We ran r2SCAN on Ti2GaO (P63/mmc) and found that its shear modulus of elasticity is 91 GPa and its elastic modulus is 230 GPa. We ran HSE06+D3 on AuAlGeTe4 (I-4) and found that its calculated minimum vertical gap between the valence and conduction bands is 1.12 eV, its calculated density is 6.51 g/cm3 and its energy relative to the most stable decomposition products is 42 meV/atom.